At the r²SCAN+rVV10 level, the reaction O-AlMe(OiPr)* + H → O-Al(OiPr)* + CH4 (ligand's removal by a hydrogen atom; following O-H* + AlMe2(OiPr) → O-AlMe(OiPr)* + CH4; the grafted Al is bonded to one O and one OH of the surface) on low-cristobalite SiO2(101) with 4.9 single silanol groups per square nanometre (1.63 nm² cell) shows a H-C distance at the transition state (a bond that the reaction forms) of 1.49 Å, a Al-C distance at the transition state (a bond that the reaction breaks) of 2.20 Å and a lower bound on the transition state's imaginary frequency of 1031 cm-1. At the r²SCAN+rVV10 level, the reaction O-H* + Ru(chd)(CO)3 → O-Ru(CO)3(chd·H)* (Ru(chd)(CO)3 = tricarbonyl(1,3-cyclohexadiene)ruthenium) on hydroxylated monoclinic ZrO2(-111), with 4.5 bridging OH per nm² (1.33 nm² cell) shows a H-C distance at the transition state (a bond that the reaction forms) of 1.21 Å, a Ru-O distance at the transition state (a bond that the reaction forms) of 2.96 Å, a O-H distance at the transition state (a bond that the reaction breaks) of 1.68 Å and a lower bound on the transition state's imaginary frequency of 120 cm-1. According to r²SCAN+rVV10, the reaction NH3(g) + C2H5* → NH2* + C2H6(g) (exchange with a surface group; the molecule's H atom bonds to the surface group's C atom, and the rest of the molecule stays on the surface) at a surface Ga atom on H-passivated GaN(0001), except at the reaction site (H on three top atoms in four, a neighbouring Ga bears H, 1.05 nm² cell) has a H-C distance at the transition state (a bond that the reaction forms) of 1.29 Å, a N-H distance at the transition state (a bond that the reaction breaks) of 1.60 Å, a Ga-C distance at the transition state (a bond that the reaction breaks) of 2.36 Å and a lower bound on the transition state's imaginary frequency of 1027 cm-1. According to r²SCAN+rVV10, the reaction O-H* + GaMe3 → O-GaMe2* + CH4 (GaMe3 = trimethylgallium) on a-HfO2 with an OH site density of 6.7 sites/nm² (1.19 nm² cell) (remark: one patch of a glass that a learned potential made) has a H-C distance at the transition state (a bond that the reaction forms) of 1.38 Å, a Ga-O distance at the transition state (a bond that the reaction forms) of 1.93 Å, a O-H distance at the transition state (a bond that the reaction breaks) of 1.25 Å, a Ga-C distance at the transition state (a bond that the reaction breaks) of 2.21 Å, a lower bound on the transition state's imaginary frequency of 1040 cm-1 and a zero-point correction to the transition-state energy (relative to the separated reactants) of -0.02 eV. According to r²SCAN+rVV10, the reaction O-H* + Ru(C6H6)(chd) → O-Ru(chd)(C6H6·H)* (Ru(C6H6)(chd) = (benzene)(1,3-cyclohexadiene)ruthenium) on a-TiO2 with an OH site density of 4.1 sites/nm² (1.46 nm² cell) (remark: one patch of a glass that a learned potential made) has a H-C distance at the transition state (a bond that the reaction forms) of 1.15 Å, a Ru-O distance at the transition state (a bond that the reaction forms) of 3.54 Å, a O-H distance at the transition state (a bond that the reaction breaks) of 1.76 Å and a lower bound on the transition state's imaginary frequency of 103 cm-1. At the r²SCAN+rVV10 level, the reaction N-H* + SiMe2(NMe2)2 → N-SiMe(NMe2)2* + CH4 (first ligand exchange) on β-Si3N4(0001) with 6.0 NH2 and 6.0 NH per nm² (1.50 nm² cell) shows a H-C distance at the transition state (a bond that the reaction forms) of 1.65 Å, a Si-N distance at the transition state (a bond that the reaction forms) of 1.90 Å, a N-H distance at the transition state (a bond that the reaction breaks) of 1.11 Å, a Si-C distance at the transition state (a bond that the reaction breaks) of 2.58 Å and a lower bound on the transition state's imaginary frequency of 575 cm-1. According to r²SCAN+rVV10, the reaction Si-H* + GaMe3 → Si-GaMe2* + CH4 (ligand exchange on a hydrogen-ended surface) on Si(111):H (one H per top-layer Si) (1.15 nm² cell) has a H-C distance at the transition state (a bond that the reaction forms) of 1.62 Å, a Ga-Si distance at the transition state (a bond that the reaction forms) of 2.75 Å, a Si-H distance at the transition state (a bond that the reaction breaks) of 1.85 Å, a Ga-C distance at the transition state (a bond that the reaction breaks) of 2.16 Å and a lower bound on the transition state's imaginary frequency of 1081 cm-1. At the r²SCAN+rVV10 level, the reaction RuCp2 → C10H9Ru* + H* (dissociative adsorption) on Pt(111), with a quarter layer of O in fcc hollows (2×2) (1.07 nm² cell) (remark: its electronic state is in doubt; the saddle covers only a later part of the step) shows a H-C distance at the transition state (a bond that the reaction breaks) of 1.51 Å and a lower bound on the transition state's imaginary frequency of 356 cm-1.